Computed values

HISS predicts that V6AlGe (Amm2) has an average DOS within approximately ±0.2 eV of the Fermi level of 0.398 states/eV per atom.